Task: estimate the PBEsol ΔSCF on r2SCAN+rVV10 geometries result for a C atom (in C8H24N4Ta; bonded to 3 H and N; one of 8 alike) of reacted Ta(NMe2)5 (split into C8H24N4Ta (on Al and O) and C2H6N (on Al)) on clean (0001) face of Al2O3 in the alpha phase (areal coverage of 0.73 per square nanometer) (remark: not checked against measurements; other products may be lower).
Answer: C 1s core-level shift vs. C bonded to 3 H and N in gas-phase Ta(NMe2)5 0.22 eV

Task: estimate the PBE0-D3(BJ)//ωB97X-D3(BJ) result for the reactant adduct in the vapor-phase ligand-exchange step SnH3(CH3) + AlH3 → SnH4 + AlH2(CH3) (calculated as a singlet) (remark: not checked against measurements).
Answer: H_rel (298 K, separated reactants as zero) -40.8 kJ/mol

Q: What does DFT (r2SCAN) give for the Cl dopant at the O site of amorphous Ga-Zn-O with cation ratio Ga:Zn = 5:1 (charge +1, as a chloride ion, with Cl bonded to Ga at 2.28 Å, Ga at 2.53 Å) (remark: a learned potential made the glass)?
A: The highest harmonic wavenumber of the defect with the host atoms frozen is 312 cm^-1 and the net atomic charge of that Cl from Bader analysis is -0.62 e.

Task: estimate the HSE06 ΔSCF on r2SCAN+rVV10 geometries result for a Cl atom (bonded to In; one of 3 alike) of intact adsorbed InCl3 on α-quartz SiO2(0001) with 9.7 geminal silanols per nm² (coverage 0.70 per nm²) (remark: not checked against measurements).
Answer: EB(Cl 2p3/2) − EB(Cl 2p3/2, Cl bonded to In in InCl3 gas) -1.40 eV

Task: estimate the PBEsol ΔSCF on r2SCAN+rVV10 geometries result for a Hf atom (in Cl2Hf; bonded to 2 Cl, and to 4 O of the surface) of the adsorbed product of the step O-H* + O-HfCl3* → (O)2HfCl2* + HCl (earlier: HfCl4 binds at O-H and loses Cl as HCl) on hydroxylated (-111) face of monoclinic-phase ZrO2 bearing 4.5 bridging OH groups per square nanometer (areal coverage of 0.75 per square nanometer) (remark: its lab check passed, but had no case like this; its calibration, in a metal, may not carry over; the product may have lower forms; less sure for a transition metal in a compound).
Answer: Hf 4f7/2 core-level binding energy (CLBE, from the surface's pre-adsorption vacuum level, aligned to one measured peak) 20.17 eV

Task: estimate the HISS result for a Ga dangling bond (backed by two As and one O) near the interface of Al2O3 on cation-terminated In0.5Ga0.5As(001) (0.5 Å into the In0.5Ga0.5As from interface 2, the lower cation-terminated (001) face of In0.5Ga0.5As against Al2O3, total charge 0, reaction: among the atoms of Ga-H + H′2, a step that breaks In-H and H-H and forms Ga-H, In-O and H-H) (remark: one path at one site in one model; the reactants have a lower arrangement; not checked against measurements).
Answer: reaction energy ΔEr (EFS − EIS) -0.65 eV

Task: estimate the PBEsol on HSE06 geometries result for a Cr substitutional on Mg in MgO (charge +2, spin 1, about C2h symmetry, nucleus: O with 1 Cr at 1.98 Å and 5 Mg at 2.12 to 2.27 Å, 1.98 Å from the atom with the most spin, mean of 2 alike).
Answer: ¹⁷O Fermi contact term 0.64 MHz, axial component of the ¹⁷O hyperfine tensor, (A∥ − A_iso)/2 2.88 MHz, eQV_zz/h at the ¹⁷O nucleus -3.02 MHz and spin-up minus spin-down electron count in the atom's Voronoi cell 0.044 electrons

Task: estimate the rev-vdW-DF2//r2SCAN+rVV10 result for initially bare Au(100), after adsorbing 3.0 F per nm² (1.34 nm² cell) (remark: r2SCAN+rVV10 missed its lab check on level shifts).
Answer: φ 6.27 eV and work-function difference, modified minus unmodified surface 0.97 eV

Task: estimate the r2SCAN on r2SCAN+rVV10 geometries result for the reaction Ge-Se + HCl → Ge-Cl + H-Se of one molecule with one Ge-Se bond in amorphous phase of GeSe (for cleavage of one representative 2.43 Å bond between the attacked Ge, bound to 2 Se and 1 Ge, and the leaving Se, bridging 2 Ge at 104°) (remark: not checked against measurements; a learned potential made the glass).
Answer: energy of the unreacted molecule adjacent to the bond vs. the isolated molecule and guest-free glass 0.57 eV

Q: What does optB86b-vdW on r2SCAN geometries give for interstitial Be diffusion in TiSi in No. 62 (setting with b shortest and a longest) (remark: not checked against measurements)?
A: The migration barrier Em (∥ [010]) is 2.10 eV, the activation energy for migration in three dimensions is 2.52 eV and the highest saddle-point energy along the Be diffusion path relative to bulk Be is 4.01 eV.

Task: estimate the PBEsol on r2SCAN geometries result for La on Ti's site (1.0 Å outside the electrode's outer plane; nearest its centre are La at 0.0 Å, O at 2.3 Å and N at 2.4 Å) in a stack of TiN(001)/m-HfO2(010)/TiN(001) stack (remark: atoms' shifts narrowly missed their lab check; one small model of the interface; the stack has a lower, rebuilt form; includes a wider rearrangement of the stack).
Answer: defect-induced initial-state O 1s binding-energy shift for one atom 3.1 Å from the defect center (higher-valued of 2 site types at that distance) 0.34 eV, defect-induced initial-state ΔEB(N 1s) for one atom at a distance of 3.2 Å from the defect center -0.30 eV, defect-induced initial-state ΔEB(O 1s) for one atom at a distance of 3.2 Å from the defect center 0.11 eV, defect-induced initial-state ΔEB(Hf 4f) for one atom at a distance of 3.4 Å from the defect center 0.17 eV, defect-induced initial-state ΔEB(Ti 2p) for one atom at a distance of 3.4 Å from the defect center -0.03 eV and defect-induced initial-state ΔEB(Hf 4f) for one atom at a distance of 3.5 Å from the defect center 0.08 eV

Task: estimate the RPBE//rev-vdW-DF2 result for H* on Si-terminated tetragonal MoSi2(112) pre-covered with 1.8 C6H6 nm⁻² (lateral cell area: 1.65 nm²) (remark: the same calculation in rev-vdW-DF2 missed its lab check on clean surfaces; an adsorbed state may be short-lived).
Answer: E_form (ref. H2(g)) -0.29 eV